Simulation summary

compound	system	theory	remark	permeation barrier (highest point on the lowest-barrier path through the glass, relative to the free gas) [eV]	diffusion energy barrier ΔE_diff (top of the easiest pathway through the glass, with the lowest-energy site as zero) [eV]
amorphous SiO2 with one OH group to six Si (modelled as Si36O75H6)	one triplet O2 molecule, at one cell's bottleneck, in a ring of 10 Si and 10 O atoms, centred 2.28 Å from the nearest atom of the undisturbed glass, closest contact O to O 2.58 Å	PBE0-D3(BJ) on r²SCAN+rVV10 geometries	not checked against measurements; the glass is a bond-switching model; the search can miss sites where the gas takes an electron or reacts	0.36	0.55